RPA@r2SCAN predicts that orthorhombic Ge1 N1 O2 Sc1 (I2₁2₁2₁, orthorhombic) has an energy of formation of -1.9 eV per atom.